Computed values

1. ScRuMoO6 (space group P-42_1m, #113): r2SCAN E_f -2.27 eV/atom
2. Ti2MoN4 (space group P2/m, #10): r2SCAN net magnetic moment μ 0.00 Bohr magnetons per atom